a-InGaZnO (In:Ga:Zn = 4:1:1) with one O atom replaced by N was studied in DD-PBE0 (remark: a learned potential made the glass; not checked against measurements, and a related check on crystals missed), where its standard deviation over sites of the transition level (+1/-1) equals 0.24 eV and its standard deviation over sites of the transition level above valence band (+1/-1) equals 0.26 eV.

Within HISS, the point defect Au_i in baddeleyite-type hafnium oxide (total magnetization (μB): 1 for q = +2, 0 for q = +1) (remark: one charge is never the lowest (negative U); such values missed their lab check) is found to have a relaxation energy (charge +2, from the geometry of charge +1) of 1.98 eV and a relaxation energy (charge +1, from the geometry of charge +2) of 1.86 eV.

Interstitial N in gamma-InSe (R3m) was studied in DD-RSH-CAM (remark: a lower state may be missing; this method missed its lab check), where its transition level above valence band (0/-1) equals 0.62 eV and its transition level below conduction band (0/-1) equals 0.83 eV.

Within HSE06 on r2SCAN geometries, a Ga atom (neighbours O at 1.83, 1.85, 1.89 and 1.92 Å; nearest metal Zn at 2.93 Å; 4.14 Å from the defect) at an O vacancy (charge +1; the missing O was bonded to 1 Ga and 2 Zn; nearest metals Zn at 1.7 Å, Ga at 1.9 Å, Zn at 2.1 Å, Ga at 3.1 Å and Ga at 3.4 Å) in amorphous Ga-Zn oxide (Ga:Zn = 1:1) (remark: not checked against measurements; a learned potential made the glass; this method's Ga and In couplings were 30 to 70% too small in two measured radicals; the isotropic part lacks core polarization; this form is never the stable one in HSE06) is found to have an isotropic ⁶⁹Ga hyperfine coupling of 43.0 MHz, a principal ⁶⁹Ga hyperfine value (smallest in size) of 40.8 MHz, a principal ⁶⁹Ga hyperfine value (middle in size) of 41.1 MHz and a principal ⁶⁹Ga hyperfine value (largest in size) of 47.2 MHz.

A surface Si atom (bonded to 3 Si, and to N of the adsorbate; 0.2 Å below the adsorbate-free surface's top heavy atom) beside intact adsorbed SiH3(NEt2) on clean (100) surface of silicon with p(2×2) ordering of buckled dimers (at a coverage of 0.85/nm²) was studied in r2SCAN on r2SCAN+rVV10 geometries (remark: at best metastable, as a reacted form is lower), where its Bader charge of Si (ground state) equals 0.33 e and its Bader charge of Si (with the core hole, counting its charge) equals -0.51 e.

the gas-phase bond fission of MnOBr2 yielding MnBr2 + O was studied in PBE0-D3(BJ)//ωB97X-D3(BJ) (remark: not checked against measurements), where its bond dissociation energy at 0 K equals 2.29 eV.

The 24 Ga atoms in am-InGaZnO4 (quenched sample no. 2, free of defects) was studied in r2SCAN meta-GGA (remark: not checked against measurements; a learned potential made the glass), where its standard deviation over atoms of the initial-state Ga 1s shift equals 0.25 eV, its lowest initial-state Ga 1s binding-energy shift (relative to their mean) equals -0.68 eV and its highest initial-state Ga 1s binding-energy shift (relative to their mean) equals 0.41 eV.

Within r2SCAN+rVV10//rev-vdW-DF2, the reaction Hf(NH2)I4* → Hf(NH)I4* + H* on Hf/N-terminated HfN(100) (remark: the same calculation in rev-vdW-DF2 missed its lab check; the program warned about an electronic state) is found to have an activation barrier from the adsorbed reactant of 1.33 eV.